compound & space group & case & theory & remark & highest zone-center phonon [cm⁻¹] \\
\hline
hexagonal ordered W₀.₅Mo₀.₅Co₃ & P6̄m2 & - & SevenNet-0 (machine-learned potential) & without LO-TO splitting & 281 \\
orthorhombic HfVO₄ & Pmn2₁ & - & CHGNet 0.3.0 (machine-learned potential) & without LO-TO splitting & 588 \\
GdScFe4 & F-43m & - & MACE-MPA-0 (machine-learned potential) & not the ground state; without LO-TO splitting & 249 \\
CsCl-type CaTl & Pm-3m & - & PBE+D3(BJ) & without LO-TO splitting & 138 \\
rhombohedral Al₂NP & R3m & -1% strain applied along the [11̄00] axis & GGA-PBEsol & without LO-TO splitting & 640 \\
ScInN2 & P3m1 & - & GGA-PBE & without LO-TO splitting & 548 \\
Ag2Ge2O3 & R-3m & - & PET-OMAD-S (machine-learned potential) & without LO-TO splitting & 663 \\
trigonal ordered Ge₀.₂₅Si₀.₇₅C & P3m1 & - & GGA-PBEsol & without LO-TO splitting & 894 \\
hexagonal ScI₃O₉ & P6₃ & - & GGA-PBEsol & without LO-TO splitting & 812 \\
tetragonal Ag₂GaFeTe₄ & I4̄ & - & PET-OMat-S (machine-learned potential) & without LO-TO splitting & 207 \\
cubic Sn₃N₄ & I4̄3d & - & MACE-MPA-0 (machine-learned potential) & without LO-TO splitting & 655 \\
ScAlN2 & R3m & on the lattice of GaAlN2 & GGA-PBEsol & without LO-TO splitting & 809 \\
InBr & - & sheet & GGA-PBE & without LO-TO splitting & 128 \\
Cu2In2S3Se & C2 & - & PET-OMat-S (machine-learned potential) & without LO-TO splitting & 292 \\
tetragonal InLiO & P4/mmm & (001) biaxial strain, ε∥ = +1.5%, ε⊥ = 0 & r²SCAN & without LO-TO splitting & 374 \\
SnS₂ & - & 2D sheet, both in-plane lattice constants changed by +3% & DFT-LDA & without LO-TO splitting & 339 \\
zinc blende TaN & F4̄3m & - & GGA-PBE & without LO-TO splitting & 374 \\
half-Heusler HfNiSi & - & +1.5% strain applied along the [001] axis & RPBE & without LO-TO splitting & 297 \\
monoclinic TiVSiGe & Pm & - & GGA-PBEsol & without LO-TO splitting & 382 \\
WC-type NbN & P6̄m2 & (0001) in-plane biaxial strain of +1.5% & DFT-LDA & without LO-TO splitting & 546 \\
wurtzite MgTe & P63mc & +1.5% biaxial strain in the (0001) plane & MACE-MPA-0+D3(BJ) (machine-learned potential) & without LO-TO splitting & 244 \\
In4S3Se3 & R32 & -3.6% biaxial strain in the (10-10) plane & PET-MAD-S 1.6 (machine-learned potential) & without LO-TO splitting & 316 \\
Y2ScInN4 & I4/mmm & - & SevenNet-l3i5 (machine-learned potential) & without LO-TO splitting & 501 \\
cubic Sc₃LaB & Pm3̄m & - & WC & without LO-TO splitting & 425 \\